wurtzite zinc(II) oxide in P6_3mc, N substitutional on O, charge 0, spin 1/2, about Cs symmetry, nucleus: Zn with 3 O at 1.96 to 1.98 Å and 1 N at 2.01 Å, 2.01 Å from the atom with the most spin by DD-PBE0 on HSE06 geometries (remark: its structure isn't quite that of the measured centre; the isotropic part lacks core polarization) -> isotropic ⁶⁷Zn hyperfine coupling a -0.77 MHz, axial ⁶⁷Zn hyperfine coupling b (A∥ = a + 2b) 7.04 MHz
IGZO in P2/m, pair made of a Zn antisite on the Ga site and a N substitutional on O, Ga and Zn ordered in rows, charge +3, spin 1/2, on the O site with 1 Ga and 3 In at a mean 2.15 Å, about C1 symmetry, nucleus: Zn with 4 O at 1.88 to 2.07 Å, part of the defect, 2.74 Å from the atom with the most spin by DD-PBE0 on HSE06 geometries (remark: the isotropic part lacks core polarization) -> isotropic ⁶⁷Zn hyperfine coupling a 2.84 MHz, axial ⁶⁷Zn hyperfine coupling b (A∥ = a + 2b) 0.54 MHz